compound	space group	theory	result
Sn3Zn6Sc2	P-62m	DFT (r2SCAN)	Bader volume averaged over Sc sites 13.8 Å³; Bader volume averaged over Zn sites 16.3 Å³; Bader volume averaged over Sn sites 29.1 Å³
HfIn2MgO6	R3	DFT (r2SCAN)	Bader volume averaged over Mg sites 4.8 Å³; Bader volume averaged over In sites 12.0 Å³; Bader volume averaged over Hf sites 10.0 Å³; Bader volume averaged over O sites 13.7 Å³
CuBa3	Cmcm	r2SCAN+rVV10	Bader volume averaged over Ba sites 47.3 Å³; Bader volume averaged over Cu sites 45.9 Å³
In4CuIrSc2	Amm2	DFT (r2SCAN)	Bader volume averaged over Sc sites 12.8 Å³; Bader volume averaged over Ir sites 26.2 Å³; Bader volume averaged over Cu sites 18.2 Å³; Bader volume averaged over In sites 22.4 Å³
Cu2BaLiP2	P-3m1	DFT (r2SCAN)	Bader volume averaged over Li sites 3.2 Å³; Bader volume averaged over Ba sites 26.1 Å³; Bader volume averaged over Cu sites 14.5 Å³; Bader volume averaged over P sites 23.8 Å³
CrN3H9Br3	P-1	r2SCAN+U+rVV10	Bader volume averaged over Cr sites 9.2 Å³; Bader volume averaged over N sites 14.7 Å³; Bader volume averaged over H sites 3.6 Å³; Bader volume averaged over Br sites 36.5 Å³
C14H32Gd2O28	P-1	r2SCAN+rVV10	Bader volume averaged over Gd sites 13.6 Å³; Bader volume averaged over H sites 2.9 Å³; Bader volume averaged over C sites 5.5 Å³; Bader volume averaged over O sites 15.8 Å³
Sn3Y10Sb3	P-62m	DFT (r2SCAN)	Bader volume averaged over Y sites 20.3 Å³; Bader volume averaged over Sn sites 41.5 Å³; Bader volume averaged over Sb sites 40.8 Å³
GaTi3Hf3Sb2	P-62m	DFT (r2SCAN)	Bader volume averaged over Hf sites 17.9 Å³; Bader volume averaged over Ti sites 12.8 Å³; Bader volume averaged over Ga sites 22.6 Å³; Bader volume averaged over Sb sites 30.1 Å³
Cr3GeC2	P63/mmc	DFT (r2SCAN)	Bader volume averaged over Cr sites 8.7 Å³; Bader volume averaged over Ge sites 18.6 Å³; Bader volume averaged over C sites 10.3 Å³
BaS4O13	C2/c	DFT (r2SCAN)	Bader volume averaged over Ba sites 23.9 Å³; Bader volume averaged over S sites 4.1 Å³; Bader volume averaged over O sites 16.6 Å³
ZnPt2Sc	I4/mmm	DFT (r2SCAN)	Bader volume averaged over Sc sites 9.3 Å³; Bader volume averaged over Pt sites 20.6 Å³; Bader volume averaged over Zn sites 11.9 Å³
Al2ZnCl8	C2/m	r2SCAN+rVV10	Bader volume averaged over Zn sites 10.4 Å³; Bader volume averaged over Al sites 4.6 Å³; Bader volume averaged over Cl sites 31.9 Å³
Tl2GeOS2	P-1	r2SCAN+rVV10	Bader volume averaged over Tl sites 29.9 Å³; Bader volume averaged over Ge sites 10.6 Å³; Bader volume averaged over O sites 16.0 Å³; Bader volume averaged over S sites 29.2 Å³
cubic antiperovskite CuNi3N	-	DFT (r2SCAN)	Bader volume averaged over Ni sites 10.3 Å³; Bader volume averaged over Cu sites 12.3 Å³; Bader volume averaged over N sites 7.5 Å³
Ru2La2I	P63/mmc	r2SCAN+rVV10	Bader volume averaged over La sites 24.4 Å³; Bader volume averaged over Ru sites 24.2 Å³; Bader volume averaged over I sites 45.6 Å³